Simulation summary

1. CaAuCdGe2 (space group I-4m2), on the lattice of BaAuCdGe2: r2SCAN density of states within about 0.2 eV of the Fermi energy 0.236 states/eV per atom
2. rhenium cobalt silicide (ReCoSi) (space group P-62m): OFR2 density of states within about 0.2 eV of the Fermi energy 0.784 states/eV per atom